Ba2ScOsO6 in Fm-3m by r²SCAN → E_above_hull 0.0 meV atom⁻¹, E_coh 6.12 eV atom⁻¹, ρ 7.41 g/cm3, formation energy per atom including spin-orbit coupling -2.792 eV atom⁻¹
Sr2PdPt3In4 in P-4m2, tetragonal by r²SCAN → Sr 4d contribution to N(EF) in states per eV per Sr atom 0.39, Pd 4d contribution to N(EF) in states per eV per Pd atom 0.22, Pt 5d contribution to N(EF) in states per eV per Pt atom 0.28, In 5s contribution to N(EF) in states per eV per In atom 0.086, In 5p contribution to N(EF) in states per eV per In atom 0.51
Sr3Pd2Cu4 in C2/m, monoclinic by r²SCAN → formation enthalpy -0.3 eV atom⁻¹
CdBeTe2 in P-4m2, tetragonal by r²SCAN+rVV10 → Cd 4d PDOS per atom integrated over occupied states 10, DOS-weighted average of E − E_VBM over occupied Cd 4d states -8.58 eV, Te 5s PDOS per atom integrated over occupied states 1.6, DOS-weighted average of E − E_VBM over occupied Te 5s states -11.22 eV, Te 5p PDOS per atom integrated over occupied states 4.6, DOS-weighted average of E − E_VBM over occupied Te 5p states -2.57 eV
Sc6As2P3S in C2/m by r²SCAN → C44 90.5 GPa, C55 63.2 GPa, C66 59.5 GPa, C15 14.5 GPa, C25 -7.7 GPa, C35 -6.1 GPa
Ca2CuSn in P4/mmm, tetragonal by r²SCAN → Cu quadrupolar coupling constant CQ (absolute value) 8.77 MHz, highest zero-field quadrupole resonance frequency of the Cu nuclei 4.38 MHz, EFG tensor eigenvalue Vzz for Sn -20.3 ×10²¹ V/m², electric field gradient asymmetry η at the tin nucleus 0.00
Ni2PdGe2 in Immm, orthorhombic by r²SCAN → real part of the relative permittivity at 633 nm -2.4, dielectric loss factor ε″ at 633 nm wavelength 17
IrPdZnAl in P4mm, tetragonal by r²SCAN → formation enthalpy -0.7 eV atom⁻¹
LiCo2Ge in Fm-3m, cubic by r²SCAN → 450 nm reflectance 46 %, 550 nm reflectance 53 %, 633 nm reflectance 59 %, 650 nm reflectance 58 %
PbBiF5 in P1, triclinic by r²SCAN → mean atomic volume 15 Å³ per atom
NbIr4Al5 in P4/mmm, tetragonal by r²SCAN → reflectance dip wavelength 440 nm, reflectance at the dip minimum 42 %
KAuI6 in P-1, triclinic by r²SCAN+rVV10 → formation enthalpy -0.5 eV atom⁻¹